With PBE+D3(BJ), we obtain for SnZrS2Se2 [Pm] a mean spacing of the layers of 5.938 Å.

Calculations on Fe6SSe5 [Pm] with rev-vdW-DF2 yield a mean spacing of the layers of 5.396 Å.

Calculations on W2S3Se [Pm] with PBE+D3(BJ) yield a mean spacing of the layers of 6.136 Å.

With PBE+D3(BJ), we obtain for TaHfS2Te2 [P2/m] a mean spacing of the layers of 6.391 Å.

With PBE+D3(BJ), we obtain for MoW4S10 [Cm] a mean spacing of the layers of 6.032 Å.

Calculations on MoW2S3Se3 [Cm] with PBE+D3(BJ) yield a mean spacing of the layers of 6.232 Å.

With PBE+D3(BJ), we obtain for GaTaTe4 [P2/m] a mean spacing of the layers of 6.230 Å.

With PBE+D3(BJ), we obtain for SnSSe [Cm] a mean spacing of the layers of 5.924 Å.

Calculations on SnTiSe4 [C2/m] with PBE+D3(BJ) yield a mean spacing of the layers of 5.810 Å.

Calculations on MoWS3Se [Pm] with PBE+D3(BJ) yield a mean spacing of the layers of 6.147 Å.

Calculations on Sn3GeSe4 [Cm] with rev-vdW-DF2 yield a mean spacing of the layers of 7.962 Å.

With rev-vdW-DF2, we obtain for W2SeTe3 [C2/m] a mean spacing of the layers of 6.989 Å.